Computed values

We ran r²SCAN on CaIr2In3 (Cmcm) and found that its plasma energy is 3.63 eV, its Fermi-surface rms average of vF is 4.61 ×10⁵ m/s, its ρ0λ product is 19.7 ×10⁻¹⁶ Ω m², its smallest intraband plasma frequency is 3.16 eV, its plasma frequency along the direction where it is highest is 4.04 eV and its figure of merit ρλ along the optimal transport axis is 16.5 ×10⁻¹⁶ Ω m². When Ca2NiFeN2 (Pmmm) is calculated with r²SCAN, the plasma energy is 0.68 eV, the Fermi-surface rms average of vF is 2.95 ×10⁵ m/s, the ρ0λ product is 380 ×10⁻¹⁶ Ω m², the smallest intraband plasma frequency is 0.20 eV, the plasma frequency along the direction where it is highest is 0.90 eV and the figure of merit ρλ along the optimal transport axis is 264 ×10⁻¹⁶ Ω m². We ran r²SCAN on BaYPd8B2 (P6/mmm) and found that its plasma energy is 3.46 eV, its Fermi-surface rms average of vF is 5.44 ×10⁵ m/s, its ρ0λ product is 24.1 ×10⁻¹⁶ Ω m², its smallest intraband plasma frequency is 2.75 eV, its plasma frequency along the direction where it is highest is 4.57 eV and its figure of merit ρλ along the optimal transport axis is 15.2 ×10⁻¹⁶ Ω m². When Zr6CuC4 (Cmcm) is calculated with r²SCAN, the plasma energy is 2.20 eV, the Fermi-surface rms average of vF is 2.65 ×10⁵ m/s, the ρ0λ product is 29.8 ×10⁻¹⁶ Ω m², the smallest intraband plasma frequency is 1.60 eV, the plasma frequency along the direction where it is highest is 2.77 eV and the figure of merit ρλ along the optimal transport axis is 19.7 ×10⁻¹⁶ Ω m². When Sc5CSe4 (I4/mmm) is calculated with r²SCAN, the plasma energy is 3.76 eV, the Fermi-surface rms average of vF is 5.19 ×10⁵ m/s, the ρ0λ product is 18.7 ×10⁻¹⁶ Ω m², the smallest intraband plasma frequency is 1.24 eV, the plasma frequency along the direction where it is highest is 4.52 eV and the figure of merit ρλ along the optimal transport axis is 13.1 ×10⁻¹⁶ Ω m². When Ag3TiF8 (C222) is calculated with r²SCAN, the plasma energy is 0.68 eV, the Fermi-surface rms average of vF is 0.88 ×10⁵ m/s, the ρ0λ product is 105 ×10⁻¹⁶ Ω m², the smallest intraband plasma frequency is 0.19 eV, the plasma frequency along the direction where it is highest is 0.86 eV and the figure of merit ρλ along the optimal transport axis is 66.8 ×10⁻¹⁶ Ω m². We ran r²SCAN on HfPdAl (P-62c) and found that its plasma energy is 2.03 eV, its Fermi-surface rms average of vF is 2.54 ×10⁵ m/s, its ρ0λ product is 33.7 ×10⁻¹⁶ Ω m², its smallest intraband plasma frequency is 1.22 eV, its plasma frequency along the direction where it is highest is 3.07 eV and its figure of merit ρλ along the optimal transport axis is 16.4 ×10⁻¹⁶ Ω m². We ran r²SCAN on Y6Ni2Ga (Immm) and found that its plasma energy is 1.64 eV, its Fermi-surface rms average of vF is 1.63 ×10⁵ m/s, its ρ0λ product is 33.5 ×10⁻¹⁶ Ω m², its smallest intraband plasma frequency is 1.52 eV, its plasma frequency along the direction where it is highest is 1.83 eV and its figure of merit ρλ along the optimal transport axis is 28.6 ×10⁻¹⁶ Ω m². When SrIrAgGe (P4/nmm) is calculated with r²SCAN, the plasma energy is 4.19 eV, the Fermi-surface rms average of vF is 5.90 ×10⁵ m/s, the ρ0λ product is 19.1 ×10⁻¹⁶ Ω m², the smallest intraband plasma frequency is 3.03 eV, the plasma frequency along the direction where it is highest is 4.67 eV and the figure of merit ρλ along the optimal transport axis is 16.6 ×10⁻¹⁶ Ω m². When WCoP (P-62m) is calculated with r²SCAN, the plasma energy is 2.35 eV, the Fermi-surface rms average of vF is 1.91 ×10⁵ m/s, the ρ0λ product is 18.3 ×10⁻¹⁶ Ω m², the smallest intraband plasma frequency is 2.29 eV, the plasma frequency along the direction where it is highest is 2.38 eV and the figure of merit ρλ along the optimal transport axis is 17.6 ×10⁻¹⁶ Ω m². We ran r²SCAN on La3Ge4 (Cmcm) and found that its plasma energy is 2.21 eV, its Fermi-surface rms average of vF is 3.39 ×10⁵ m/s, its ρ0λ product is 37.2 ×10⁻¹⁶ Ω m², its smallest intraband plasma frequency is 1.65 eV, its plasma frequency along the direction where it is highest is 2.51 eV and its figure of merit ρλ along the optimal transport axis is 28.3 ×10⁻¹⁶ Ω m². When Sr2PdAuAs2 (P-6m2) is calculated with r²SCAN, the plasma energy is 3.56 eV, the Fermi-surface rms average of vF is 7.78 ×10⁵ m/s, the ρ0λ product is 30.4 ×10⁻¹⁶ Ω m², the smallest intraband plasma frequency is 0.22 eV, the plasma frequency along the direction where it is highest is 4.36 eV and the figure of merit ρλ along the optimal transport axis is 20.3 ×10⁻¹⁶ Ω m².